Relaxed structures from a DFT study of a Si vacancy near the interface of HfO2/SiO2 on Si(001)

They can include metastable forms and reference structures, such as a clean host or a free molecule. Learned potentials proposed many of the starting structures, and made any amorphous part.

A periodic cell (H4Hf33O130Si121, charge +2), relaxed in r2SCAN:
288
Lattice="10.8885 0 0 0 10.8885 0 1.0762 -0.3654 37.9438" pbc="T T T"
O 2.831 2.721 0.193
O 8.283 8.122 0.247
Si 9.436 9.264 0.236
Si 4.012 3.847 0.265
Si 1.99 7.044 0.338
Si 1.557 1.731 0.4
Si 4.087 9.398 0.424
Si 7.48 1.798 0.55
Si 7.175 6.963 0.486
Si 9.126 3.599 0.619
Si 0.222 8.129 1.526
Si 2.801 0.058 1.635
Si 8.461 0.019 1.699
Si 5.644 2.778 1.66
Si 3.008 5.461 1.704
Si 5.605 8.182 1.749
Si 0.062 2.771 1.838
Si 8.236 5.379 1.859
Si 4.252 1.39 2.989
Si 1.541 4.153 3.039
Si 9.755 6.806 2.985
Si 1.49 9.512 2.985
Si 7.013 9.572 3.025
Si 4.309 6.786 3.129
Si 9.75 1.299 3.174
Si 6.828 4.095 3.22
Si 5.613 0.026 4.376
Si 8.316 2.707 4.44
Si 2.883 2.752 4.399
Si 0.194 5.465 4.431
Si 2.9 8.17 4.402
Si 8.373 8.157 4.365
Si 0.225 10.824 4.467
Si 5.504 5.455 4.642
Si 1.483 6.87 5.735
Si 1.582 1.341 5.759
Si 6.956 1.362 5.768
Si 9.718 4.079 5.762
Si 7.039 6.807 5.794
Si 4.27 9.548 5.755
Si 9.717 9.492 5.766
Si 4.062 4.084 5.969
Si 2.954 0.027 7.147
Si 8.384 0.025 7.115
Si 0.262 2.753 7.087
Si 5.691 8.219 7.099
Si 5.605 2.738 7.159
Si 8.397 5.447 7.153
Si 11.09 8.158 7.183
Si 1.78 4.159 8.252
Si 4.34 1.347 8.531
Si 9.754 1.397 8.462
Si 7.016 4.074 8.479
Si 9.757 6.791 8.527
Si 1.572 9.552 8.48
Si 7.076 9.554 8.508
Si 4.477 6.99 8.667
Si 0.351 5.437 9.747
Si 11.07 0 9.818
Si 8.378 2.716 9.838
Si 3.008 2.818 9.777
Si 5.733 0.014 9.867
Si 5.683 5.41 9.88
Si 2.909 8.202 9.871
Si 8.4 8.17 9.877
Si 1.585 1.417 11.027
Si 9.775 4.091 11.114
Si 1.602 6.795 11.211
Si 7.027 6.835 11.236
Si 4.406 9.532 11.198
Si 7.062 1.364 11.279
Si 4.329 4.1 11.282
Si 9.731 9.546 11.258
Si 2.988 0.106 12.368
Si 11.092 2.663 12.413
Si 8.411 5.453 12.538
Si 2.988 5.516 12.612
Si 5.701 8.174 12.648
Si 11.13 8.168 12.562
Si 8.351 -0.038 12.692
Si 5.71 2.728 12.652
Si 1.546 4.045 13.705
Si 1.695 9.613 13.707
Si 4.306 1.312 13.917
Si 9.81 1.332 13.907
Si 9.759 6.823 13.928
Si 7.058 4.123 14.004
Si 4.269 6.918 14.055
Si 7.027 9.49 14.161
Si 0.572 0.173 15.146
Si 2.637 2.518 15.063
Si 10.96 5.187 15.08
Si 8.751 2.958 15.192
Si 3.293 8.785 15.215
Si 5.116 10.41 15.239
Si 5.872 5.758 15.308
Si 8.266 7.85 15.467
O 1.591 1.373 15.57
O 9.865 4.082 15.652
O 7.079 6.768 15.726
H 0.869 5.824 16.148
O 3.053 3.338 16.389
O 8.195 2.169 16.497
O 11.202 10.227 16.523
H 5.392 -0.031 16.632
O 5.125 5.401 16.698
O 2.489 8.659 16.654
O 8.929 8.1 16.938
Si 1.286 9.362 17.531
O 6.477 3.538 17.821
Si 7.86 2.708 18.003
Si 2.587 3.387 17.954
O 1.065 3.987 18.048
O 10.036 5.911 17.953
Si 5.327 4.637 18.114
Si 9.796 7.496 18.199
O 11.236 8.236 18.2
O 2.672 1.897 18.538
O 9.224 3.475 18.463
O 3.832 4.213 18.609
Si 10.499 4.498 18.643
O 1.968 10.276 18.662
O 7.433 1.504 18.956
O 5.973 5.554 19.27
Si 2.068 0.77 19.521
O 9.01 7.739 19.611
O 0.564 1.283 19.87
O 6.66 10.071 19.967
O 10.719 4.754 20.204
Si 7.527 0.542 20.25
O 9.129 0.267 20.405
Si 6.393 5.187 20.803
O 2.938 0.588 20.856
Si 10.386 1.038 21.041
O 7.834 4.523 21.06
Si 9.197 7.998 21.216
Hf 5.991 8.81 21.316
O 5.28 4.16 21.418
O 6.387 6.666 21.487
O 7.079 1.209 21.639
O 3.25 5.759 21.65
O 10.374 8.958 21.554
Hf 9.716 4.47 21.831
O 10.028 2.425 21.877
O 4.14 8.232 21.853
O 7.859 8.581 22.039
O 9.316 6.585 22.06
O 1.544 7.697 22.137
O 2.852 3.143 22.151
Si 3.887 4.368 22.183
O 11.036 0.284 22.32
Si 3.01 7.187 22.356
O 5.38 10.288 22.57
Hf 3.147 1.04 22.782
O 11.291 4.82 23.133
Hf 0.689 9.235 23.11
Hf 7.579 6.647 23.325
O 2.578 9.96 23.271
Hf 6.574 0.855 23.533
O 4.898 1.964 23.576
O 1.585 1.819 23.72
O 3.837 4.604 23.84
O 6.467 5.018 23.809
Hf 10.43 1.544 23.946
O 8.858 4.868 23.93
O 8.404 1.99 23.993
O 3.343 7.214 24.032
O 5.874 7.626 24.017
Hf 4.428 9.202 24.122
Hf 1.843 3.833 24.165
O 11.456 7.83 24.647
Hf 10.425 6.034 24.727
O 10.631 10.608 24.721
O 8.726 7.455 24.778
O 6.21 10.153 24.885
O 3.705 0.342 25.046
Hf 7.498 3.612 25.005
Hf 5.033 5.932 24.973
O 10.991 3.078 25.246
O 6.576 1.678 25.538
O 1.373 5.483 25.459
Hf 4.535 2.207 25.714
O 2.708 3.015 25.891
O 5.581 4.019 25.919
Hf 2.147 7.321 26
O 3.706 8.777 26.021
O 6.689 6.28 26.314
O 3.752 6.028 26.499
O 8.597 9.771 26.51
O 9.778 5.993 26.6
Hf 6.815 -0.244 26.749
O 1.445 0.782 26.846
Hf 8.289 7.59 26.774
Hf 10.514 10.428 26.776
O 7.984 3.759 26.901
O 1.269 9.123 26.858
Hf 3.01 10.48 26.893
O 9.913 1.459 27.025
Hf 0.924 2.721 27.143
O 4.677 0.898 27.346
O 6.492 8.818 27.554
Hf 6.495 4.92 27.88
O 9.962 7.941 28.014
O 1.925 6.901 28.06
O 7.251 1.133 28.186
O 10.375 3.914 28.202
O 2.226 3.789 28.314
Hf 8.861 2.496 28.369
O 4.889 3.669 28.444
Hf 3.364 5.473 28.479
O 8.01 6.171 28.542
Hf 9.941 5.857 28.737
O 5.208 6.391 28.842
O 2.758 9.716 28.854
O 10.606 10.334 28.864
Hf 0.821 8.514 28.963
Hf 5.58 1.879 29.189
O 0.905 1.867 29.351
O 7.279 3.467 29.4
Hf 5.756 8.329 29.38
O 5.387 10.479 29.65
O 3.713 1.506 29.901
O 11.048 6.942 30.115
Hf 2.339 2.968 30.19
O 9.252 1.874 30.272
O 2.886 5.119 30.374
O 7.365 8.207 30.373
Hf 3.583 10.359 30.506
Hf 10.878 0.489 30.573
O 9.515 4.655 30.751
O 4.393 8.47 30.892
O 0.913 9.363 30.877
O 5.839 2.49 31.24
Hf 7.909 3.237 31.381
O 1.926 0.859 31.607
O 1.044 3.691 31.654
Si 7.693 8.408 31.94
Si 10.563 4.501 31.959
O 3.49 3.386 32.064
O 7.062 4.916 32.097
Hf 11.144 7.865 32.111
O 9.154 7.848 32.217
O 9.869 0.087 32.279
O 2.377 7.216 32.257
O 7.441 9.954 32.325
Hf 2.498 5.188 32.437
Si 4.813 2.598 32.504
O 11.217 5.816 32.622
O 7.801 1.716 32.652
O 3.197 9.84 32.704
O 6.487 7.588 32.763
Si 8.397 0.248 32.918
O 4.235 1.129 32.916
O 4.707 5.943 32.949
Hf 4.042 7.957 32.936
Si 2.726 0.476 32.988
O 9.763 3.586 33.08
Si 6.356 5.937 33.092
O 5.413 3.317 33.849
O 11.186 8.7 33.931
O 1.901 0.779 34.316
O 2.409 5.193 34.418
O 7.157 5.837 34.524
O 8.257 0.066 34.554
Si 9.965 3.438 34.726
O 3.4 7.622 34.819
O 11.481 2.883 35.118
O 8.772 2.518 35.29
O 9.621 4.91 35.297
O 9.238 7.46 35.279
Si 10.742 8.121 35.348
Si 1.93 1.951 35.434
O 3.463 2.532 35.372
Si 5.088 2.788 35.359
Si 2.427 6.455 35.414
Si 7.79 1.246 35.542
O 6.176 1.569 35.532
Si 8.464 6.049 35.464
O 11.815 6.984 35.77
O 5.413 3.788 36.626
O 10.775 9.214 36.605
O 1.833 1.254 36.913
O 2.872 5.884 36.893
O 7.856 5.97 36.989
O 8.111 0.788 37.066
H 5.826 9.614 37.173
H 10.675 3.748 37.262
O 4.065 7.913 37.911

A periodic cell (H4Hf33O130Si121, charge +3, net moment 1 μB), relaxed in r2SCAN:
288
Lattice="10.8885 0 0 0 10.8885 0 1.0762 -0.3654 37.9438" pbc="T T T"
O 2.858 2.765 0.216
Si 4.043 3.878 0.242
Si 9.476 9.29 0.213
Si 2.022 7.068 0.316
O 8.33 8.146 0.265
Si 1.591 1.76 0.394
Si 4.117 9.434 0.386
Si 7.535 1.828 0.508
Si 7.221 6.981 0.464
Si 9.21 3.617 0.566
Si 0.261 8.168 1.544
Si 2.839 0.09 1.622
Si 8.504 0.054 1.7
Si 5.701 2.803 1.651
Si 3.041 5.491 1.714
Si 5.643 8.22 1.713
Si 8.339 5.399 1.804
Si 0.104 2.796 1.856
Si 4.279 1.424 2.978
Si 9.821 6.811 2.996
Si 1.538 9.56 2.986
Si 7.046 9.592 3.003
Si 1.581 4.186 3.056
Si 4.354 6.839 3.101
Si 9.79 1.324 3.186
Si 6.945 4.123 3.153
Si 8.421 8.205 4.346
Si 5.663 0.054 4.363
Si 8.365 2.731 4.448
Si 2.937 2.795 4.41
Si 2.914 8.206 4.369
Si 0.265 -0.022 4.488
Si 0.258 5.503 4.47
Si 5.64 5.487 4.512
Si 4.251 9.583 5.737
Si 1.609 1.405 5.786
Si 6.987 1.381 5.776
Si 9.754 4.112 5.779
Si 7.076 6.82 5.776
Si 1.621 6.885 5.828
Si 9.736 9.522 5.78
Si 4.271 4.164 5.861
Si 5.803 8.357 6.98
Si 8.364 0.013 7.101
Si 5.634 2.734 7.137
Si 0.234 2.759 7.141
Si 2.945 0.048 7.164
Si 8.407 5.462 7.168
Si 11.077 8.176 7.156
Si 2.961 5.56 7.252
Si 4.309 1.394 8.527
Si 9.723 1.374 8.47
Si 6.997 4.088 8.472
Si 1.584 4.15 8.524
Si 9.747 6.816 8.539
Si 1.57 9.529 8.471
Si 7.032 9.562 8.545
Si 11.043 -0.027 9.844
Si 2.912 8.147 9.819
Si 5.67 0.033 9.879
Si 8.339 2.695 9.878
Si 2.939 2.774 9.853
Si 5.666 5.37 9.904
Si 11.074 5.436 9.9
Si 8.369 8.164 9.889
Si 1.546 1.364 11.079
Si 4.358 9.466 11.15
Si 9.67 4.07 11.207
Si 1.589 6.794 11.204
Si 6.946 6.825 11.207
Si 7.015 1.346 11.299
Si 4.284 4.092 11.289
Si 9.696 9.53 11.275
Si 2.932 0.027 12.384
Si 11.05 2.639 12.458
Si 8.298 5.42 12.584
Si 2.951 5.511 12.628
Si 11.102 8.165 12.58
Si 8.314 -0.056 12.715
Si 5.67 2.706 12.678
Si 5.661 8.168 12.655
Si 1.512 4.037 13.722
Si 1.654 9.579 13.757
Si 4.25 1.268 13.909
Si 9.77 1.304 13.936
Si 9.704 6.8 13.909
Si 6.98 4.099 14.052
Si 4.233 6.912 14.064
Si 6.987 9.471 14.175
Si 2.603 2.505 15.079
Si 10.913 5.176 15.086
Si 0.536 0.159 15.191
Si 8.709 2.936 15.22
Si 5.821 5.752 15.346
Si 3.262 8.763 15.257
Si 5.083 10.395 15.262
Si 8.237 7.833 15.482
O 1.538 1.379 15.584
O 9.823 4.067 15.648
O 7.056 6.742 15.724
H 0.806 5.843 16.146
O 3.051 3.316 16.394
O 8.161 2.148 16.52
H 5.367 -0.023 16.645
O 11.189 10.211 16.562
O 5.069 5.431 16.733
O 2.471 8.633 16.694
O 8.916 8.078 16.938
Si 1.268 9.34 17.577
O 6.471 3.574 17.798
Si 7.831 2.715 18.025
Si 2.573 3.366 17.963
O 1.051 3.971 18.035
O 10.015 5.889 17.95
Si 5.302 4.643 18.138
Si 9.773 7.472 18.215
O 11.213 8.21 18.22
O 2.659 1.869 18.527
O 9.214 3.457 18.464
O 3.815 4.189 18.624
Si 10.488 4.482 18.651
O 1.954 10.255 18.697
O 7.37 1.529 18.98
O 5.95 5.558 19.288
Si 2.062 0.762 19.542
O 8.979 7.721 19.614
O 0.564 1.288 19.883
O 6.651 10.072 19.969
O 10.719 4.746 20.204
Si 7.513 0.545 20.257
O 9.12 0.286 20.367
Si 6.392 5.191 20.817
O 2.943 0.588 20.866
Si 10.369 1.043 21.041
O 7.836 4.525 21.048
Si 9.191 7.998 21.218
Hf 5.989 8.815 21.329
O 5.285 4.158 21.429
O 6.393 6.671 21.494
O 10.382 8.953 21.521
O 7.088 1.198 21.656
O 3.255 5.757 21.651
Hf 9.712 4.471 21.838
O 4.138 8.233 21.85
O 10.016 2.429 21.876
O 7.864 8.59 22.046
O 9.315 6.587 22.064
O 1.544 7.694 22.133
O 2.857 3.141 22.159
Si 3.89 4.368 22.191
O 10.998 0.277 22.322
Si 3.01 7.186 22.355
O 5.369 10.297 22.577
Hf 3.155 1.039 22.796
O 11.292 4.822 23.131
Hf 0.684 9.232 23.099
Hf 7.58 6.655 23.334
O 2.568 9.959 23.271
Hf 6.575 0.854 23.548
O 4.905 1.973 23.586
O 1.578 1.814 23.711
O 3.837 4.607 23.845
O 6.469 5.024 23.809
Hf 10.425 1.541 23.949
O 8.859 4.87 23.93
O 8.402 1.994 24
O 3.343 7.216 24.031
O 5.874 7.633 24.016
Hf 4.423 9.203 24.124
Hf 1.841 3.83 24.162
O 11.457 7.83 24.64
Hf 10.429 6.035 24.727
O 10.632 10.606 24.723
O 8.732 7.46 24.781
O 6.209 10.152 24.891
O 3.705 0.345 25.04
Hf 7.499 3.616 25.005
Hf 5.034 5.935 24.973
O 10.993 3.081 25.244
O 6.579 1.677 25.549
O 1.377 5.483 25.456
Hf 4.539 2.214 25.718
O 2.708 3.014 25.888
O 5.583 4.022 25.921
Hf 2.147 7.323 25.994
O 3.707 8.778 26.021
O 6.694 6.28 26.312
O 3.754 6.032 26.499
O 8.598 9.774 26.513
O 9.783 5.994 26.6
Hf 6.815 -0.245 26.754
O 1.446 0.784 26.848
Hf 8.293 7.593 26.774
Hf 10.515 10.428 26.773
O 7.988 3.76 26.901
O 1.27 9.124 26.855
Hf 3.011 10.483 26.888
O 9.917 1.461 27.022
Hf 0.928 2.724 27.138
O 4.677 0.897 27.347
O 6.499 8.812 27.553
Hf 6.499 4.922 27.879
O 9.967 7.943 28.012
O 1.922 6.898 28.057
O 7.257 1.131 28.191
O 10.381 3.914 28.203
O 2.232 3.791 28.314
Hf 8.865 2.497 28.363
O 4.894 3.665 28.444
Hf 3.366 5.478 28.474
O 8.016 6.171 28.543
Hf 9.948 5.859 28.73
O 5.212 6.39 28.842
O 2.764 9.712 28.847
O 10.612 10.336 28.866
Hf 0.829 8.518 28.955
Hf 5.586 1.879 29.185
O 0.918 1.869 29.356
O 7.285 3.469 29.399
Hf 5.768 8.326 29.377
O 5.389 10.469 29.644
O 3.724 1.502 29.91
O 11.053 6.949 30.116
Hf 2.353 2.97 30.186
O 9.26 1.877 30.272
O 2.894 5.125 30.375
O 7.38 8.21 30.372
Hf 3.585 10.353 30.498
Hf 10.889 0.493 30.569
O 9.527 4.656 30.752
O 4.4 8.464 30.891
O 0.938 9.368 30.872
O 5.856 2.484 31.239
Hf 7.922 3.238 31.372
O 1.94 0.861 31.617
O 1.06 3.694 31.654
Si 7.708 8.417 31.935
Si 10.579 4.505 31.954
O 3.508 3.392 32.064
O 7.079 4.92 32.093
Hf 11.158 7.866 32.094
O 9.168 7.863 32.225
O 9.883 0.089 32.278
O 2.391 7.219 32.263
O 7.45 9.964 32.319
Hf 2.511 5.192 32.428
Si 4.829 2.6 32.498
O 11.231 5.82 32.621
O 7.82 1.727 32.665
O 3.222 9.845 32.707
O 6.503 7.595 32.761
Si 8.411 0.254 32.909
O 4.252 1.142 32.939
Hf 4.063 7.961 32.924
Si 2.747 0.478 32.99
O 4.725 5.947 32.953
O 9.783 3.592 33.082
Si 6.374 5.944 33.083
O 5.438 3.325 33.842
O 11.221 8.706 33.921
O 1.932 0.779 34.33
O 2.423 5.196 34.42
O 8.276 0.066 34.549
O 7.185 5.845 34.517
Si 9.992 3.446 34.718
O 3.428 7.631 34.825
O 11.51 2.892 35.112
O 8.809 2.522 35.303
Si 5.115 2.799 35.344
O 9.648 4.914 35.306
O 9.27 7.471 35.284
Si 10.775 8.13 35.332
Si 1.957 1.964 35.426
O 3.492 2.543 35.389
Si 8.494 6.059 35.446
Si 2.45 6.465 35.4
Si 7.819 1.253 35.526
O 6.207 1.587 35.547
O 11.845 7.002 35.788
O 5.442 3.812 36.614
O 10.807 9.236 36.59
O 1.857 1.284 36.922
O 2.895 5.893 36.892
O 7.885 5.992 36.979
O 8.146 0.782 37.056
H 5.829 9.651 37.124
H 10.819 3.724 37.219
O 4.097 7.935 37.908

A periodic cell (H4Hf33O130Si121, net moment 2 μB), relaxed in r2SCAN:
288
Lattice="10.8885 0 0 0 10.8885 0 1.0762 -0.3654 37.9438" pbc="T T T"
O 2.858 2.741 0.132
O 8.322 8.126 0.185
Si 4.038 3.865 0.277
Si 9.469 9.278 0.252
Si 1.597 1.743 0.41
Si 2.011 7.057 0.367
Si 4.11 9.399 0.412
Si 7.207 6.983 0.487
Si 7.517 1.809 0.559
Si 9.188 3.591 0.597
Si 0.25 8.157 1.533
Si 2.832 0.063 1.608
Si 5.68 2.793 1.643
Si 8.492 0.031 1.705
Si 3.032 5.471 1.715
Si 5.641 8.208 1.737
Si 0.107 2.776 1.848
Si 8.315 5.396 1.791
Si 4.276 1.395 2.969
Si 9.793 6.806 2.991
Si 1.534 9.541 2.992
Si 7.043 9.587 3.041
Si 1.564 4.167 3.069
Si 4.348 6.815 3.12
Si 9.788 1.307 3.189
Si 6.93 4.117 3.153
Si 5.637 0.045 4.375
Si 8.353 2.719 4.438
Si 2.933 2.753 4.38
Si 0.22 5.499 4.441
Si 2.917 8.199 4.38
Si 8.411 8.179 4.364
Si 0.262 -0.041 4.489
Si 5.646 5.479 4.53
Si 1.61 1.379 5.791
Si 6.983 1.38 5.783
Si 4.247 4.114 5.813
Si 9.731 4.104 5.779
Si 1.585 6.851 5.785
Si 7.051 6.853 5.801
Si 9.742 9.509 5.795
Si 4.293 9.553 5.752
Si 8.361 0.005 7.109
Si 0.219 2.741 7.131
Si 5.631 2.752 7.137
Si 5.674 8.225 7.117
Si 2.964 0.016 7.157
Si 2.917 5.499 7.155
Si 8.381 5.469 7.163
Si 0.217 8.161 7.158
Si 4.317 1.388 8.522
Si 9.718 1.367 8.459
Si 1.573 4.131 8.481
Si 6.907 4.185 8.496
Si 9.748 6.815 8.535
Si 1.667 9.441 8.489
Si 7.025 9.55 8.495
Si 11.092 -0.052 9.815
Si 8.315 2.744 9.846
Si 2.955 2.796 9.832
Si 5.492 5.599 9.842
Si 3.111 8.014 9.808
Si 5.696 0.026 9.863
Si 11.105 5.445 9.878
Si 8.363 8.181 9.872
Si 1.569 1.372 11.057
Si 9.683 4.089 11.184
Si 1.627 6.808 11.193
Si 6.957 6.826 11.202
Si 4.372 9.489 11.166
Si 7.025 1.365 11.278
Si 4.31 4.136 11.259
Si 9.716 9.534 11.254
Si 2.961 0.054 12.376
Si 11.061 2.648 12.424
Si 5.675 2.735 12.644
Si 2.955 5.503 12.628
Si 8.323 5.456 12.558
Si 11.127 8.169 12.558
Si 8.337 -0.036 12.692
Si 5.697 8.193 12.651
Si 1.516 4.031 13.721
Si 1.67 9.598 13.744
Si 4.271 1.301 13.901
Si 9.789 1.325 13.925
Si 9.727 6.815 13.906
Si 7.006 4.12 14.02
Si 4.255 6.922 14.051
Si 7.011 9.495 14.17
Si 2.619 2.505 15.064
Si 10.921 5.182 15.068
Si 0.558 0.176 15.167
Si 8.721 2.966 15.187
Si 3.283 8.776 15.228
Si 5.095 10.414 15.241
Si 5.854 5.768 15.313
Si 8.249 7.848 15.46
O 1.571 1.376 15.621
O 9.826 4.089 15.683
O 7.071 6.761 15.762
H 0.817 5.823 16.147
O 3.066 3.316 16.401
O 8.166 2.188 16.512
H 5.353 -0.02 16.638
O 11.195 10.235 16.564
O 5.119 5.408 16.723
O 2.494 8.654 16.694
O 8.921 8.094 16.948
Si 1.284 9.358 17.542
Si 2.591 3.38 17.949
O 6.472 3.548 17.904
Si 7.857 2.715 18.012
O 10.028 5.91 17.992
O 1.067 3.977 18.065
Si 5.311 4.651 18.128
Si 9.789 7.501 18.196
O 11.23 8.239 18.232
O 9.225 3.467 18.5
O 2.677 1.899 18.567
O 3.822 4.214 18.632
Si 10.501 4.492 18.643
O 1.957 10.263 18.701
O 7.453 1.495 18.966
O 5.941 5.578 19.298
Si 2.065 0.767 19.528
O 9.006 7.745 19.626
O 0.563 1.289 19.892
O 6.665 10.076 19.988
O 10.728 4.74 20.215
Si 7.531 0.55 20.26
O 9.127 0.262 20.449
Si 6.387 5.193 20.81
O 2.93 0.592 20.876
Si 10.39 1.042 21.059
O 7.832 4.536 21.078
Si 9.199 7.998 21.222
Hf 5.998 8.805 21.319
O 5.285 4.16 21.441
O 6.384 6.666 21.512
O 7.072 1.221 21.648
O 10.37 8.96 21.584
O 3.254 5.765 21.666
Hf 9.721 4.473 21.827
O 10.031 2.426 21.903
O 4.145 8.239 21.88
O 9.323 6.587 22.075
O 7.86 8.577 22.053
O 2.849 3.151 22.171
Si 3.889 4.372 22.196
O 1.548 7.701 22.154
O 11.047 0.289 22.339
Si 3.013 7.192 22.372
O 5.392 10.285 22.579
Hf 3.146 1.042 22.79
O 11.293 4.822 23.146
Hf 0.692 9.241 23.125
Hf 7.585 6.645 23.333
O 2.584 9.963 23.289
Hf 6.577 0.859 23.537
O 4.901 1.966 23.584
O 1.589 1.821 23.738
O 6.47 5.018 23.821
O 3.84 4.608 23.854
O 8.86 4.873 23.95
Hf 10.434 1.548 23.961
O 8.408 1.99 24.007
O 3.347 7.216 24.047
O 5.881 7.626 24.037
Hf 4.437 9.203 24.129
Hf 1.845 3.836 24.176
Hf 10.429 6.04 24.735
O 11.461 7.836 24.662
O 10.634 10.61 24.735
O 8.73 7.461 24.788
O 6.218 10.157 24.894
Hf 7.503 3.615 25.014
Hf 5.04 5.934 24.985
O 3.714 0.345 25.058
O 10.997 3.082 25.26
O 6.579 1.681 25.547
O 1.379 5.488 25.468
Hf 4.54 2.208 25.722
O 2.715 3.019 25.902
O 5.587 4.021 25.931
Hf 2.155 7.325 26.011
O 3.715 8.781 26.031
O 6.698 6.283 26.324
O 3.759 6.032 26.509
O 8.601 9.778 26.522
O 9.788 6.003 26.61
Hf 6.818 -0.236 26.758
Hf 8.297 7.595 26.784
Hf 10.52 10.428 26.791
O 1.453 0.784 26.85
O 7.994 3.766 26.906
O 1.28 9.128 26.869
Hf 3.018 10.483 26.905
O 9.921 1.461 27.034
Hf 0.937 2.723 27.16
O 4.688 0.9 27.353
O 6.493 8.827 27.559
Hf 6.508 4.925 27.892
O 9.972 7.954 28.019
O 1.943 6.911 28.071
O 7.263 1.142 28.192
O 10.387 3.922 28.203
O 2.238 3.799 28.321
Hf 8.874 2.504 28.379
O 4.902 3.678 28.455
Hf 3.378 5.479 28.494
O 8.021 6.182 28.549
Hf 9.954 5.863 28.752
O 5.222 6.398 28.848
O 2.77 9.729 28.867
O 10.617 10.342 28.874
Hf 0.833 8.521 28.977
Hf 5.594 1.888 29.206
O 0.921 1.876 29.348
O 7.297 3.479 29.404
Hf 5.762 8.339 29.39
O 5.405 10.497 29.662
O 3.724 1.517 29.897
O 11.067 6.946 30.113
Hf 2.352 2.98 30.203
O 9.275 1.889 30.273
O 2.901 5.122 30.381
O 7.377 8.215 30.369
Hf 3.601 10.373 30.522
Hf 10.896 0.499 30.585
O 9.535 4.675 30.74
O 4.401 8.482 30.89
O 0.92 9.371 30.885
O 5.847 2.511 31.238
Hf 7.925 3.255 31.395
O 1.939 0.868 31.605
O 1.051 3.698 31.655
Si 7.707 8.414 31.938
Si 10.573 4.514 31.959
O 3.499 3.39 32.071
O 7.068 4.937 32.076
Hf 11.162 7.878 32.139
O 9.169 7.853 32.199
O 9.877 0.101 32.276
O 2.392 7.222 32.257
O 7.459 9.961 32.312
Si 4.827 2.607 32.513
Hf 2.511 5.194 32.461
O 7.805 1.717 32.627
O 11.232 5.825 32.622
O 3.203 9.846 32.698
O 6.498 7.599 32.757
Si 8.404 0.256 32.922
O 4.254 1.124 32.883
O 4.72 5.953 32.944
Si 2.739 0.484 32.993
Hf 4.052 7.963 32.958
O 9.754 3.604 33.064
Si 6.371 5.946 33.093
O 5.437 3.322 33.846
O 11.191 8.729 33.928
O 1.918 0.786 34.315
O 2.433 5.21 34.422
O 8.257 0.076 34.545
O 7.18 5.844 34.507
Si 9.976 3.449 34.726
O 3.409 7.629 34.815
O 11.501 2.892 35.066
O 9.251 7.476 35.238
O 3.48 2.547 35.326
O 8.78 2.522 35.254
O 9.632 4.924 35.28
Si 1.948 1.965 35.441
Si 5.107 2.805 35.375
Si 2.436 6.465 35.441
Si 10.749 8.148 35.359
O 6.192 1.577 35.522
Si 8.479 6.07 35.471
Si 7.805 1.252 35.558
O 11.817 6.991 35.729
O 5.434 3.815 36.615
O 10.803 9.234 36.598
O 1.856 1.278 36.906
O 2.866 5.899 36.905
O 7.86 6.005 36.973
O 8.155 0.792 37.057
H 5.834 9.607 37.145
H 10.751 3.649 37.212
O 4.108 7.894 37.878
